Simulation summary

## Pd8As2P (C2/m)
r2SCAN meta-GGA results
hyperbolic bandwidth: 0.00 eV
avg. Im ε_inter for λ from 800 to 2500 nm: 34

## VAlIn2O6 (R3)
r²SCAN+U results
effective mass of conduction electrons within the a–b plane: 0.45 m₀
electron m* (∥ c): 0.90 m₀

## Sn3IrCa3 (C2/m)
r2SCAN meta-GGA results
bandgap calculated with spin–orbit coupling (SOC): 0.00 eV

## Bi3YLa2 (P-3m1)
r²SCAN+rVV10 results
ħω_p: 1.43 eV
rms Fermi velocity ⟨v_F²⟩^(1/2): 5.14 ×10⁵ m/s
ρ0λ product: 127 ×10⁻¹⁶ Ω m²
minimum unscreened plasma frequency: 1.40 eV
highest plasma frequency ωp in any direction: 1.44 eV
ρλ product along the best axis: 126 ×10⁻¹⁶ Ω m²

## TiYNaO4 (Pbcm)
r2SCAN meta-GGA results
single-crystal elastic constant C44: 83.3 GPa
single-crystal elastic constant C55: 39.6 GPa
single-crystal elastic constant C66: 54.7 GPa

## TiZrK2O5 (Cmc2_1)
r²SCAN shifted to the HSE06 gap results
RI (long-wavelength limit): 1.85
ion-clamped dielectric constant: 3.43
optical constant n at 589 nm: 1.89
birefringence in the long-wavelength limit: 0.016
birefringence at a wavelength of 589 nm: 0.022
reciprocal dispersive power: 35

## hexagonal cobalt(II) sulfide
HSE06 hybrid DFT results
calculated E_gap: 0.00 eV

## VEuKO4 (Cmcm)
r2SCAN meta-GGA results
energy above the ground-state hull: 42 meV/atom
cohesive energy: 5.56 eV atom⁻¹
ρ_calc: 4.53 g/cm³

## TiNbMnRu (P4mm)
r2SCAN meta-GGA results
ρλ product along the least favorable axis: 22.9 ×10⁻¹⁶ Ω m²

## indium monofluoride (Pnma)
r²SCAN+rVV10 results
ε″ (interband, 3 eV): 11
ε″ (interband, 5 eV): 2.5

## nickel stannate (R3c)
r²SCAN+U results
single-crystal elastic constant C11: 326 GPa
single-crystal elastic constant C12: 146 GPa
single-crystal elastic constant C13: 134 GPa
single-crystal elastic constant C33: 279 GPa
single-crystal elastic constant C44: 102 GPa
single-crystal elastic constant C14: -4.0 GPa

## Ga5AuLa (P4/mmm)
r2SCAN meta-GGA results
N_5d(EF) of La in states/(eV·La atom): 0.38
N_4f(EF) of La in states/(eV·La atom): 0.18
N_5d(EF) of Au in states/(eV·Au atom): 0.10
N_4s(EF) of Ga in states/(eV·Ga atom): 0.084
N_4p(EF) of Ga in states/(eV·Ga atom): 0.30

## Al6GaHf (Cmmm)
r2SCAN meta-GGA results
bulk modulus B0: 94 GPa

## GaCo (P2_1)
r2SCAN meta-GGA results
ρλ product along the least favorable axis: 53.5 ×10⁻¹⁶ Ω m²

## ZrScCa2Sb4 (P2/m)
r²SCAN+rVV10 results
shortest Zr–Sb bond length: 2.93 Å
shortest Sc–Sb bond length: 2.94 Å
shortest Ca–Sb bond length: 3.15 Å

## C14H10BrN3O3S (P-1)
r²SCAN+rVV10 results
mean atomic volume: 11.0 Å³ per atom